Simulation summary

[r2SCAN meta-GGA] Al₂Ni₂Co, (001)-oriented film, approximately 7 Å thick, indexed in the ordered unit cell, with Ag on the outermost Ni sites: density of states within about 0.2 eV of the Fermi energy = 0.301 states/eV per atom, spin polarisation in the vicinity of the Fermi level = 33.21 %, maximum spin magnetic moment on a single atom = 0.506 μ_B
[HSE06 hybrid DFT] Al₅In₃P₈ in R3m, rhombohedral, Ni substitutional on Al (site 4 of 5), substituted fraction x = 1/20: computed largest eigenvalue gap in the neighborhood of the Fermi level = 0.642 eV, computed highest occupied to lowest unoccupied eigenvalue gap = 0.374 eV, M_tot per cell = 3 μ_B, maximum spin magnetic moment on a single atom = 1.533 μ_B
[DFT (PBEsol)] AlTa₃, (010)-oriented film, approximately 10 Å thick, indexed in the ordered unit cell, with Ga on the outermost Al sites: vacuum work function = 4.5 eV
[r2SCAN meta-GGA] Sr4Ir2Cd3In in Cm: average nearest-neighbor distance around Cd (CN = 2) = 2.810 Å, average nearest-neighbor distance around In (CN = 2) = 2.710 Å